Calculated properties

[RPBE//rev-vdW-DF2] loss of H from the side group of cyclo[C(CH(CH3)2)CHCHC(CH3)(O)CHCH]* to the surface, giving cyclo[C(C(CH3)2)CHCHC(CH3)(O)CHCH]* + H*, on Ru(10-11): E_a from the adsorbed reactant = 0.44 eV
[rev-vdW-DF2] reaction Mo(CH2CHCH2)Cp(CO)2* → Mo(cyclo[CCHCHCHCH])(CH2CHCH2)(CO)2* + H* on Mo(110) precovered with 1.7 (Cp) per nm², A = 1.75 nm² (remark: this method missed its lab check on clean surfaces' barriers; an adsorbed state may be short-lived): E_a from the adsorbed reactant = 1.14 eV